Calculated properties

Q: What does r2SCAN give for triclinic magnesium iridium oxide Mg3IrO5 [P-1]?
A: The ΔE_f is -2.21 eV atom⁻¹.